The (11-20) surface of KNdO2 in R-3m (7.2 Å film) was studied in MACE-MPA-0 (machine-learned potential), where its surface energy σ equals 0.85 J/m^2.

Within WC, O6 Si2 Ti1 in C2 is found to have an atomic volume of 13.6 Å³/atom.